First-principles data

Within r²SCAN, the V_{Rh}⁰ defect in Rh₂Pd in P-3m1 (supercell of 27 atoms) is found to have a density of states within about 0.4 eV of the Fermi level of 1.517 states/eV per atom.
CsLiTeBr2Cl4 in C2 was studied in HSE, where its formation energy equals -1.20 eV per atom.
Within r²SCAN+rVV10, the Ni_{Cu} defect in CaCuSn in P4/nmm (1 of 8 replaced) is found to have a density of states within about 0.4 eV of the Fermi level of 0.489 states/eV per atom.
Within GGA-PBEsol, the (11-20) surface of ZnSe in R3m (6.0 Å film) is found to have an electron affinity of 3.62 eV. Experiment gives ZnSe (F-43m) an electron affinity of 3.9 eV.
Within HSE, the (010) face of Sr₈MgIn₂ in Immm (9.6 Å thick film) is found to have a computed band gap of 0.00 eV.
Within HSE12s, χ-WCo₃ (remark: doubtful: the cell isn't fully relaxed) is found to have a density of states within about 0.4 eV of the Fermi level of 0.409 states/eV per atom, a spin polarisation near the Fermi level of -13.67 % and a largest spin moment on one atom of 2.392 μB.
Cu substituting for Si in Mn5Si3-type Zr5Si3 in P63/mcm (1 in 12) was studied in HSE (remark: doubtful), where its substitution energy equals 2.54 eV.
The (010) face of Sr₂Ag₂In in C2/c (12.2 Å thick film) was studied in rev-vdW-DF2, where its density of states within about 0.2 eV of the Fermi level equals 0.722 states/eV per atom.